Calculated properties

Formula & System & Functional & Remark & Result \\
\hline
a 2-atom Pt cluster on monolayer MoTe2 & lowest flat-lying form & r2SCAN+rVV10 & - & minimum intra-cluster Pt-Pt bond length 3.34 Å; d$_{min}$(Te_surf) 2.48 Å; net Bader charge of the cluster -0.94 e; μ$_{spin}$(cluster), Hirshfeld 0.0 μB; energy to detach the cluster from the support with its shape held frozen (positive if bound) 6.10 eV \\
cluster of 5 Pt atoms on the clean rutile TiO$_2$(110) surface & energetically best arrangement flat on the substrate & r2SCAN+rVV10 & depends on the slab's thickness & minimum intra-cluster Pt-Pt bond length 2.45 Å; d$_{min}$(O_surf) 1.95 Å; net Bader charge of the cluster 0.33 e; μ$_{spin}$(cluster), Hirshfeld 0.0 μB; energy to detach the cluster from the support with its shape held frozen (positive if bound) 5.92 eV \\